DFT results

Task: estimate the DFT (r2SCAN) result for rhombohedral Ce$_2$Rh (R$\bar{3}$m).
Answer: calculated band gap 0.00 eV

Q: What does r2SCAN+SOC give for In3GaN2Sb2 (C2/m)?
A: The calculated band gap is 0.00 eV.

Task: estimate the hybrid DFT (HSE06) result for trigonal NbVN$_2$ (P3m1).
Answer: calculated band gap 0.00 eV

Q: What does GW (G0W0@HSE06) give for Ga3BP4 (P-4m2)?
A: The calculated band gap is 1.65 eV.

Q: What does DFT (PBEsol) give for rhombohedral CaY$_2$SnO$_6$ (R3) (biaxial ε$_∥$ = +1.5%, (10$\bar{1}$0) plane)?
A: The calculated band gap is 3.44 eV.

Task: estimate the hybrid DFT (HSE06) result for BaYZn4 (C2/m).
Answer: calculated band gap 0.00 eV

Q: What does DFT (r2SCAN) give for tetragonal CsRbLi$_2$Te$_2$ (P4mm)?
A: The calculated band gap is 2.75 eV.

Q: What does HSEsol give for orthorhombic HfZr$_2$Co$_3$Zn$_3$In$_3$ (Imm2) (biaxial ε$_∥$ = +1%, (001) plane) (remark: doubtful: the gap is so narrow that the bands may be crossed or inverted)?
A: The calculated band gap is 0.13 eV.

Q: What does PBEsol+DMFT give for trigonal Hf$_2$W$_3$VC$_6$ (P3m1)?
A: The calculated band gap is 0.00 eV.

Task: estimate the CAM-B3LYP result for alpha-NaAlO$_2$.
Answer: calculated band gap 10.24 eV

Q: What does hybrid DFT (HSE06) give for HfVSi2O7 (C2) (at 3 GPa)?
A: The calculated band gap is 3.32 eV.

Task: estimate the HLE17 result for tetragonal Cs$_2$ZrBr$_5$I (I4mm).
Answer: calculated band gap 2.44 eV